Calculated properties

ordered CdS<sub>0.4</sub>Te<sub>0.6</sub> (100) surface (space group Imm2, no. 44), 4.4 Å film / HSE06 / CBM depth below vacuum: 3.27 eV
ZrSnS4 (space group Cm), sheet, 1 layer / LDA / CBM depth below vacuum: 6.49 eV
BaAg<sub>2</sub>SiSe<sub>2</sub>Te<sub>2</sub> (110) surface (space group Fmm2, no. 42), 3.6 Å film / HSE06 / CBM depth below vacuum: 3.29 eV
CsYbI3 (space group Pnma), (100) surface, 8.6 Å film / LDA (remark: 4f levels left out) / CBM depth below vacuum: 2.88 eV